Computed values

HF-induced splitting of Si(OH)2F-OSiH3 (SiO2 model cluster) at its Si–O bond under aqueous conditions, cluster-continuum, 1 added explicit waters, etchant at 1 M, addition–elimination via an adduct
functional: r2SCAN-D4/SMD//B3LYP-D4
remark: this method missed its lab check; in ωB97M-V/SMD it lies below a neighboring minimum, so is no barrier from that side
TS3 free energy vs. free reactants (Si-O bond rupture, 25 °C): 30.6 kJ mol⁻¹

the aqueous cleavage of the Si-O bond of Si(OH)F2-OSiH3 (a cluster model of SiO2) by HF, no further explicit waters, etchant at 1 mol/L, associative path
functional: r2SCAN-D4/SMD//B3LYP-D4
remark: this method missed its lab check; in ωB97M-V/SMD it lies below a neighboring minimum, so is no barrier from that side
TS3 free energy vs. free reactants (Si-O bond rupture, 25 °C): 11.8 kJ mol⁻¹

acetic acid-aided breaking of the Si-N bond in Si(NHSiH3)2F-NHSiH3, a cluster representing silicon nitride, by water in aqueous solution, 3 added explicit waters, c(etchant) = 1 mol/L, along the associative path
functional: PBE0-D3(BJ)/SMD//B3LYP-D4
remark: this method missed its lab check; in ωB97M-V/SMD it lies below a neighboring minimum, so is no barrier from that side
Gibbs free energy change at 25 °C from the isolated reactants to the third transition state (transfer of hydrogen): 21.1 kJ mol⁻¹

aqueous-phase reaction of NH2O⁻ with the hydrogen-terminated Si10 cage that cleaves the SiH2-Si bond at an edge site representing the (100) surface, 3 added explicit waters, c(etchant) = 1 mol/L, along the associative path
functional: ωB97M-V/SMD//B3LYP-D4
remark: this method missed its lab check; no saddle was found, so a constrained structure stands in for it; in ωB97M-V/SMD it lies below a neighboring minimum, so is no barrier from that side
free-energy change at 25 °C on going from the isolated reactants to the third transition state (formation of the Si-O bond): 36.6 kJ mol⁻¹

aqueous Si–Si bond cleavage in SiH(SiH3)F-SiH3 (a cluster model of silicon) by H2O with the assistance of H3PO4, 3 added explicit waters, c(etchant) = 1 mol/L, along the associative path
functional: r2SCAN-D4/SMD//B3LYP-D4
remark: this method missed its lab check; in ωB97M-V/SMD it lies below a neighboring minimum, so is no barrier from that side
Gibbs free energy change at 25 °C from the separated reactants to the third transition state (3 H transfers): 82.9 kJ mol⁻¹

oxidation of the Ge–Si bond in the SiGe cluster model Ge(OH)3-SiH3 by HO2⁻ in water, reactants plus 3 explicit H2O, etchant conc. 1 M, multistep oxidative route
functional: LC-ωPBE-D3(BJ)/SMD//B3LYP-D4
remark: this method missed its lab check
relative free energy of the third TS with respect to the separated reactants, Ge-O forms and O-O breaks, 25 °C: 38.0 kJ mol⁻¹

reaction of H2O2 with HfF3–OHf(OH)3 (model compound for HfO2) in water that cleaves the Hf–O linkage but not the reagent's O–O bond, 3 additional explicit waters, etchant concentration 1 mol/L, via initial coordination of the entering group to the metal
functional: LC-ωPBE-D3(BJ)/SMD//B3LYP-D4
remark: this method missed its lab check; in ωB97M-V/SMD it lies below a neighboring minimum, so is no barrier from that side; includes the metal's uptake of water; the metal may hold too few waters; forms with a further bridge, which can be much lower, were left out
Gibbs free energy change at 25 °C from the isolated reactants to the third transition state (transfer of hydrogen): -130.6 kJ mol⁻¹

HCl-induced splitting of AlCl2(H2O)-AsH2 (AlAs model cluster) at its Al–As bond under aqueous conditions, 3 extra explicit H2O, [preassociated etchant] = 1 M, via initial coordination of the entering group to the metal
functional: ωB97M-V/SMD//B3LYP-D4
remark: this method missed its lab check; the vibrations don't confirm a saddle; includes the metal's uptake of water; the metal may hold too few waters
TS3 free energy vs. free reactants (Al-As bond rupture, 25 °C): -60.3 kJ mol⁻¹